Ga₃YCa₂ (No. 123)
functional: PET-MAD-S 1.6 (machine-learned potential)
elastic stiffness c44: 46.80 GPa
isotropic Poisson ratio (VRH): 0.211
v_L (polycrystal): 4.358 km s⁻¹
polycrystalline transverse sound velocity: 2.637 km s⁻¹
Debye temperature (elastic): 302.1 K

RhNaSSe (No. 160)
functional: PET-OMAD-S (machine-learned potential)
elastic stiffness c44: 16.25 GPa
isotropic Poisson ratio (VRH): 0.245
v_L (polycrystal): 4.062 km s⁻¹
polycrystalline transverse sound velocity: 2.360 km s⁻¹
Debye temperature (elastic): 293.1 K

LiBa2AgP2 (P-6m2)
functional: PET-MAD-S 1.6 (machine-learned potential)
elastic stiffness c44: 31.09 GPa
isotropic Poisson ratio (VRH): 0.211
v_L (polycrystal): 4.352 km s⁻¹
polycrystalline transverse sound velocity: 2.634 km s⁻¹
Debye temperature (elastic): 293.4 K

ThCdF₆ (No. 225)
functional: PBEsol
elastic stiffness c44: 6.63 GPa
isotropic Poisson ratio (VRH): 0.362

PtZr₂S₃Se₃ (No. 156)
functional: SevenNet-l3i5+D3(BJ) (machine-learned potential)
elastic stiffness c44: 18.21 GPa
isotropic Poisson ratio (VRH): 0.288

Sr₃AsBr₃ (No. 221)
functional: HISS
elastic stiffness c44: 14.73 GPa
isotropic Poisson ratio (VRH): 0.235
v_L (polycrystal): 3.905 km s⁻¹
polycrystalline transverse sound velocity: 2.299 km s⁻¹
Debye temperature (elastic): 232.2 K

AlGa₄BAs₆ (No. 156)
functional: GFN1-xTB (tight binding)
elastic stiffness c44: 27.74 GPa
isotropic Poisson ratio (VRH): 0.303
H_V (empirical estimate): 4.650 GPa
v_L (polycrystal): 4.727 km s⁻¹
polycrystalline transverse sound velocity: 2.514 km s⁻¹
Debye temperature (elastic): 299.6 K

CdNi2Ga (P4/mmm)
functional: SevenNet-l3i5 (machine-learned potential)
elastic stiffness c44: 39.81 GPa
isotropic Poisson ratio (VRH): 0.380
v_L (polycrystal): 4.457 km s⁻¹
polycrystalline transverse sound velocity: 1.964 km s⁻¹
Debye temperature (elastic): 275.2 K

Pb₂ZnBeN₄ (No. 82)
functional: PET-MAD-S 1.6+D3(BJ) (machine-learned potential)
elastic stiffness c44: 96.78 GPa
isotropic Poisson ratio (VRH): 0.289
v_L (polycrystal): 5.136 km s⁻¹
polycrystalline transverse sound velocity: 2.796 km s⁻¹
Debye temperature (elastic): 393.8 K

Al₃Mn₅ (No. 229)
functional: HSE06
elastic stiffness c44: 102.0 GPa
highest spin magnetic moment among all atomic sites: 4.222 Bohr magnetons
isotropic Poisson ratio (VRH): 0.265

GaAuHf₄ (No. 97)
functional: PET-MAD-S 1.6 (machine-learned potential)
elastic stiffness c44: 83.11 GPa
isotropic Poisson ratio (VRH): 0.277
v_L (polycrystal): 3.836 km s⁻¹
polycrystalline transverse sound velocity: 2.131 km s⁻¹
Debye temperature (elastic): 260.1 K

ordered InP₀.₇₅Sb₀.₂₅ (No. 160)
functional: PBEsol
elastic stiffness c44: 23.50 GPa
isotropic Poisson ratio (VRH): 0.303
H_V (empirical estimate): 3.977 GPa
v_L (polycrystal): 4.285 km s⁻¹
polycrystalline transverse sound velocity: 2.277 km s⁻¹
Debye temperature (elastic): 250.9 K

BiCsS₂ (No. 166)
functional: PET-OMat-S (machine-learned potential)
elastic stiffness c44: 22.72 GPa
isotropic Poisson ratio (VRH): 0.258
v_L (polycrystal): 3.463 km s⁻¹
polycrystalline transverse sound velocity: 1.977 km s⁻¹
Debye temperature (elastic): 207.7 K

CaMg2NAs (P4/mmm)
functional: PET-OMAD-S (machine-learned potential)
elastic stiffness c44: 55.18 GPa
isotropic Poisson ratio (VRH): 0.195
v_L (polycrystal): 6.889 km s⁻¹
polycrystalline transverse sound velocity: 4.241 km s⁻¹
Debye temperature (elastic): 542.9 K

CaPdTe (I41md)
functional: PET-OMAD-S (machine-learned potential)
elastic stiffness c44: 10.62 GPa
isotropic Poisson ratio (VRH): 0.379
v_L (polycrystal): 3.779 km s⁻¹
polycrystalline transverse sound velocity: 1.669 km s⁻¹
Debye temperature (elastic): 193.0 K

lithium metathioborate (No. 122)
functional: SevenNet-0+D3(BJ) (machine-learned potential)
elastic stiffness c44: 33.47 GPa
isotropic Poisson ratio (VRH): 0.351
v_L (polycrystal): 6.301 km s⁻¹
polycrystalline transverse sound velocity: 3.019 km s⁻¹
Debye temperature (elastic): 413.6 K

ordered Ba₀.₅Sr₀.₅CaOS (No. 156)
functional: MACE-MPA-0 (machine-learned potential)
elastic stiffness c44: 21.68 GPa
isotropic Poisson ratio (VRH): 0.315
v_L (polycrystal): 4.639 km s⁻¹
polycrystalline transverse sound velocity: 2.413 km s⁻¹
Debye temperature (elastic): 274.3 K

ZnAlAsS (R3m)
functional: MACE-MPA-0 (machine-learned potential)
elastic stiffness c44: 29.36 GPa
isotropic Poisson ratio (VRH): 0.308
v_L (polycrystal): 5.498 km s⁻¹
polycrystalline transverse sound velocity: 2.894 km s⁻¹
Debye temperature (elastic): 344.1 K

SnZrBa₂O₆ (No. 87)
functional: PET-OMAD-S (machine-learned potential)
elastic stiffness c44: 84.84 GPa
isotropic Poisson ratio (VRH): 0.253
v_L (polycrystal): 6.346 km s⁻¹
polycrystalline transverse sound velocity: 3.651 km s⁻¹
Debye temperature (elastic): 497.2 K

ZrCu₂Cl₆ (No. 148)
functional: PET-OMat-S+D3(BJ) (machine-learned potential)
elastic stiffness c44: 6.92 GPa
isotropic Poisson ratio (VRH): 0.306

BaSrCu2P2 (P-3m1)
functional: HSE06
elastic stiffness c44: 40.73 GPa
isotropic Poisson ratio (VRH): 0.209
v_L (polycrystal): 4.929 km s⁻¹
polycrystalline transverse sound velocity: 2.988 km s⁻¹
Debye temperature (elastic): 349.9 K

Ni₄ZrTi₂Sb₄ (No. 121)
functional: PET-OMat-S (machine-learned potential)
elastic stiffness c44: 51.11 GPa
maximum zone-centre phonon frequency ω_max of the modelled cell: 262.0 cm⁻¹
isotropic Poisson ratio (VRH): 0.285
v_L (polycrystal): 4.974 km s⁻¹
polycrystalline transverse sound velocity: 2.726 km s⁻¹
Debye temperature (elastic): 337.7 K

CuPdZrMg (No. 216)
functional: PBEsol
elastic stiffness c44: 53.01 GPa
unscreened plasma energy averaged over polarisation directions: 4.853 eV
direction-averaged ρλ: 9.528 10⁻¹⁶ Ω m²
isotropic Poisson ratio (VRH): 0.350
v_L (polycrystal): 4.954 km s⁻¹
polycrystalline transverse sound velocity: 2.381 km s⁻¹

ordered Cs₀.₅Rb₁.₅Se (No. 115)
functional: SevenNet-l3i5 (machine-learned potential)
elastic stiffness c44: 4.16 GPa
isotropic Poisson ratio (VRH): 0.318
v_L (polycrystal): 2.488 km s⁻¹
polycrystalline transverse sound velocity: 1.287 km s⁻¹
Debye temperature (elastic): 119.3 K